Computed values

formula, symmetry, method, current spin polarisation (positive for majority spin) [%], lowest Drude plasma frequency in any crystal direction [eV], maximum plasma frequency over all directions [eV], "bulk resistivity times mean free path, ρ0λ [10⁻¹⁶ Ω m²]", best-axis ρλ product [10⁻¹⁶ Ω m²], (ρλ)_max (worst axis) [10⁻¹⁶ Ω m²]
CaHg₂Sc, Fm3̄m, DFT-r2SCAN, 0.00, 5.33, 5.33, 12.5, 12.5, 12.5
AlGa₂Pt₂, P3m1, DFT-r2SCAN, 0.00, 4.08, 6.17, 17.3, 14.3, 29.8
FMo₂, P3̄m1, DFT-r2SCAN, 0.00, 2.81, 8.89, 5.4, 3.9, 27.1
O₆SbSr₂Zn, Fm3̄m, DFT-r2SCAN, -99, 2.46, 2.46, 21.6, 21.6, 21.6